Calculated properties

| crystal | symmetry | system | theory | remark | result |
|---|---|---|---|---|---|
| tin platinum sulfide (Sn3Pt2S10) | P-3m1, No. 164 | neutral interstitial tin (Sn(i)), supercell of 45 atoms | DFT-LDA | - | maximum site-projected spin moment 0.000 μ_B |
| RhAuGa3 intermetallic | C2/m, No. 12 | (110) face, slab thickness = 8.7 Å | optB88-vdW | - | workfunction 4.76 eV |
| TiNb5 intermetallic | C2/m, No. 12 | zirconium atom occupying a titanium lattice site (ZrTi), 1 of 4 replaced | r2SCAN meta-GGA | - | a 4.676 Å; cell length b 13.98 Å; lattice parameter c 3.317 Å; average distance from the dopant site to its 8 nearest neighbors 2.934 Å; ΔV_atom/V_atom 1.282 % |
| Hf4NbC5 | R-3m | P substituting for C (site 3 of 3), 1 in 20 | mBEEF | - | density of electronic states g(E) within roughly 0.4 eV on either side of the Fermi level 0.205 states/eV per atom |
| tetragonal SrNbO3 | - | neutral interstitial oxygen (O(i)), supercell of 30 atoms | PBEsol+DMFT | - | maximum dynamically screened moment of a d shell in the paramagnetic state 0.174 μ_B; maximum equal-time d-shell moment 1.456 μ_B |
| Ta2Sn intermetallic | I4/mmm, No. 139 | lead atom occupying a tantalum lattice site (PbTa), 1 of 18 replaced | r2SCAN meta-GGA | - | substitution energy E_sub 2.68 eV |
| gallium aluminum sulfide (GaAlS3) | R32, No. 155 | neutral sulfur vacancy (VS) (site 1 of 2), 70-atom supercell, elemental reference states | HSE06 hybrid DFT | doubtful: it includes the strain energy of another functional's geometry | formation energy 2.47 eV |
| SnGe7S2Se4Te2 | I4mm | - | r2SCANh | doubtful: it includes the strain energy of another functional's geometry | formation energy referenced to the P4mm phases of Sn4SSe2Te and Ge4SSe2Te -3.146 meV/atom |
| zircon gadolinium orthovanadate | - | strontium atom occupying a gadolinium lattice site (Sr(Gd)), 1 of 6 replaced | vdW-DF2 | - | total spin moment per cell 34.01 μ_B; maximum site-projected spin moment 6.755 μ_B |
| VWRu | - | (100) film, about 8 Å thick | r2SCAN meta-GGA | - | computed band gap 0.00 eV |
| FeB | Pnma | (001) surface, 5.9 Å film | CHGNet 0.3.0 (machine-learned potential) | - | surface energy γ 1.72 J m⁻² |
| vanadium manganese bromide (V2MnBr6) | C2/m, No. 12 | - | TASK | not the ground state | computed width of the largest electronic gap close to E_F 2.148 eV; computed HOMO-LUMO gap 2.148 eV |
| HfVSi2O7 | C2, No. 5 | - | HSE06 hybrid DFT | - | a 6.526 Å; cell length b 8.530 Å; lattice parameter c 4.716 Å |
| scandium rhodium phosphide (Sc2Rh5P2) | P4/mmm, No. 123 | neutral interstitial scandium (Sc(i)), 36-atom supercell, elemental reference states | r2SCAN+SOC | doubtful: it includes the strain energy of another functional's geometry | formation energy 3.62 eV |
| Ca3Sn intermetallic | P63/m, No. 176 | (10-10) face, slab thickness = 12.4 Å | r2SCAN meta-GGA | - | workfunction 2.64 eV |
| Ga5PAs2Sb2 | Cm | - | HSE06 hybrid DFT | - | formation enthalpy -0.35 eV/atom |
| AgIn8 intermetallic | I4/mmm, No. 139 | - | r2SCAN+rVV10 | - | density of electronic states g(E) within roughly 0.2 eV on either side of the Fermi level 0.420 states/eV per atom |
| calcium copper fluoride (Ca2CuF8) | C2/m, No. 12 | (100) face, slab thickness = 13.3 Å | GGA-PBEsol | - | surface energy γ 0.50 J m⁻² |
| GeSiCSn | I212121, No. 24 | neutral germanium-on-tin antisite defect (GeSn), 32-atom supercell, elemental reference states | GGA-PBEsol | - | formation energy -0.27 eV |
| Ti3PdAl2 intermetallic | Cmmm, No. 65 | (100) face, slab thickness = 3.8 Å | HSE06 hybrid DFT | - | workfunction 3.84 eV |
| Cd3O2S | Cc | (010) surface, 5.7 Å film | r2SCAN meta-GGA | - | surface energy γ 0.59 J m⁻² |
| Ge3Si2C | P3m1, No. 156 | (11-20) face, slab thickness = 9.3 Å | r2SCAN meta-GGA | - | E_vac − E_VBM 4.69 eV |
| yttrium tin telluride (Y4SnTe4) | C2/m, No. 12 | (010) face, slab thickness = 4.3 Å | GGA-PBEsol | - | computed band gap 0.33 eV |
| SrNi2In2 intermetallic | - | film, in (001) orientation,, ~10 Å thick, indexed on the ordered crystal's axes | HSE06 hybrid DFT | - | density of electronic states g(E) within roughly 0.2 eV on either side of the Fermi level 0.563 states/eV per atom |